Within DFT-r2SCAN, a neutral Hf vacancy (site 2 of 2) in Hf3NbC4 (space group R-3m) (32-atom cell) is found to have a mean density of states in a window of roughly ±0.4 eV centred on EF of 0.268 states/eV per atom. Within DFT-PBEsol, Cu substituting for Co (next to 4 Fe and 8 Ni) in MnFe2Co4Ni5 (space group Pmmm) (25% Cu) is found to have an a-axis lattice constant of 3.449 Å, a unit-cell parameter b of 3.535 Å, a length of lattice vector c of 10.51 Å, a mean dopant-site bond length (CN = 12) of 2.491 Å and a lattice volume change on a per-atom basis of 1.042 %. tetragonal Al₄PSb₂As (space group No. 82) was studied in HSE06@PBE, where its calculated VBM–CBM gap equals 1.75 eV. Experiment gives undoped Si (α) a band gap of 1.1 eV. Within HSE06@PBE, neutral O at an interstitial site in rhombohedral Si (space group No. 166) (-2% biaxial strain in the (111) plane, 32-atom supercell) is found to have a calculated largest eigenvalue gap in the neighborhood of the Fermi level of 1.076 eV and a calculated HOMO-LUMO energy gap ΔEHL of 1.076 eV. Within DFT-PBE, trigonal TaNbSi₂C₄ (space group No. 156) is found to have a mean density of states in a window of roughly ±0.4 eV centred on EF of 0.371 states/eV per atom. Within r2SCAN+rVV10, a B dopant on a C site in rhombohedral ordered Hf₀.₅Zr₀.₅C (space group No. 166) (on 1 of 32 sublattice sites) (remark: doubtful) is found to have a substitutional energy of 1.50 eV. A (100) thin film of MnO₂ (around 9 angstroms thick, outermost oxygen swapped out for sulfur) was studied in DFT-r2SCAN, where its WF equals 6.11 eV. hexagonal WVS₂Se₂ (space group No. 187) was studied in PBE+D3(BJ), where its DOS spin polarization near EF equals -25.78 % and its largest single-site spin moment (m_max) equals 0.657 μ_B.